First-principles data

Hf2Rh in I4/mmm by hybrid DFT (HSE06) => electronic density of states near the Fermi level (within about 0.2 eV) 0.460 states/eV per atom, avg. Fermi velocity vF 5.950 10⁵ m/s
Al4SbSe3 in I4/mmm by DFT (r2SCAN) => compression modulus 70 GPa
RaSr2RhO5 in Immm by DFT-PBEsol => computed Eg 0.00 eV
KLaTi2O6 in Fm-3m by LDA+U => lowest zone-centre optic mode frequency (negative when imaginary) -167.8 cm-1
BaSr2Hg4 in Immm, (001) plane strained biaxially by -1.5% by DFT (r2SCAN) => electronic density of states near the Fermi level (within about 0.2 eV) 0.752 states/eV per atom, total energy per atom referenced to zero strain 1.998 meV per atom, mean biaxial stress (tension positive) -0.630 GPa
Ir7In in Fm-3m by DFT-PBEsol => compression modulus 335 GPa
HfTiVTe6 in P3m1, +0.8% biaxial strain in the (0001) plane by TM => electronic density of states near the Fermi level (within about 0.2 eV) 0.561 states/eV per atom, spin polarisation of the electronic states near the Fermi level 43.65 %, highest spin magnetic moment among all atomic sites 1.501 Bohr magnetons
SmLa2O4Cl in P4/mmm by SOGGA => magnetization M 0.62 μ_B/atom
C10H10F6ClN2P in C2/m, under +4.5% shear between [100] and [010] by r2SCAN+D3(BJ) (remark: doubtful) => hole effective mass mh* harmonically averaged over directions 7.305 m₀
TaW2Cu in Fm-3m by OFR2 => formation enthalpy 0.44 eV atom⁻¹
KRhSe2 in R-3m, uniaxial strain ∥ [0001]: +2% by MVS => hole effective mass mh* harmonically averaged over directions 1.327 m₀
γ-Ba4Ta2O9 in P6_3/m, uniaxial strain ∥ [1-100]: +2.4% by DFT (r2SCAN) => static relative permittivity 17.8
ZrTiGe in P-62m by DFT (LDA) => computed Eg 0.00 eV
Ru2CuAl in P2/m by DFT (r2SCAN) => electronic density of states near the Fermi level (within about 0.2 eV) 0.917 states/eV per atom
ordered Hg0.25Cd0.75Se0.5Te0.5 in R3m, (10-10) plane strained biaxially by -1% by hybrid DFT (HSE06) => out-of-plane strain ε⊥ for the (10-10) orientation 0.990 %
In2NbVO8 in P2 by DFT (LDA) (remark: doubtful) => hole effective mass mh* harmonically averaged over directions 1.221 m₀
Be4MgTe5 in I-4m2 by GFN1-xTB (tight binding) => compression modulus 86 GPa
PbHgTe2 in C2/m by SevenNet-0 (machine-learned potential) => formation enthalpy -0.24 eV atom⁻¹
MnIrCoAl in P4_222 by SevenNet-0 (machine-learned potential) => aggregate shear-wave velocity VS 2.293 km/s, Debye temperature from elastic wave velocities 327.4 K
Ba2UCrO6 in Fm-3m by MACE-MPA-0 (machine-learned potential) => volume per atom 14.8 Å³/atom
Cs6BiSbS6 in R3m by DFT-PBEsol => compression modulus 12 GPa
Ti2MoSe2Te4 in P3m1, using the Ta2MoSe2Te4 cell parameters by r2SCAN+rVV10 => electronic density of states near the Fermi level (within about 0.2 eV) 0.271 states/eV per atom
Cd2HgSe2Te in P3m1 by Stillinger-Weber (force field) (remark: without LO-TO splitting) => highest Γ-point phonon frequency 249 cm-1
C18H14N2S4 in P21/c, +1% biaxial strain in the (100) plane by vdW-DF-C09 (remark: doubtful) => me* 3.76 m₀